First-principles data

Au2H6KNa in P4/m, No. 83 | r2SCAN | magnetic moment 0.00 μB per atom
α-zinc pyrovanadate in C2/c, No. 15 | r2SCAN | magnetic moment 0.00 μB per atom
CoCrF6 in P-1 | r2SCAN+U | magnetic moment 0.12 μB per atom
CoPZr2 in Pmmn, No. 59 | r2SCAN | magnetic moment 0.00 μB per atom